DFT results

Calculations on a Mn_Si center in Si (charge 0, spin 3/2, about C3v symmetry, nucleus: Si with 3 Si at 2.33 to 2.36 Å and 1 Mn at 2.48 Å, 2.48 Å from the atom with the most spin, mean of 3 alike) with r2SCAN on HSE06 geometries (remark: may be spin-contaminated) yield a Voronoi atomic spin population ρ of -0.175 electrons.